beta-Y₂NCl₃ in C2/m, ε_[010] = +2.4%, uniaxial; r2SCAN; mean electron effective mass: 1.41 electron masses
C₁₀H₆N₂O₄ in P-1, under 1.5 GPa; PET-OMat-S+D3(BJ) (machine-learned potential) (remark: without LO-TO splitting); highest zone-center phonon frequency: 3215 cm⁻¹
Rb₂LaReN₄ in I-4, under 0.5 GPa; HSE06; volume: 21.5 Å³ per atom
Rb₃NbO₄ in I-42m; mBJ; hole mass (harmonic mean over directions): 5.385 m_e
KNaLiCu₃P₂ in R3m; r2SCAN; formation energy: -0.44 eV per atom
TiGa₄ in Im-3m; TM; calculated band gap: 0.00 eV
TlAs₂ in P6/mmm; LDA (remark: without LO-TO splitting); highest zone-center phonon frequency: 98 cm⁻¹
NiNO2F6 in Cmmm; rev-vdW-DF2; formation energy: -0.95 eV per atom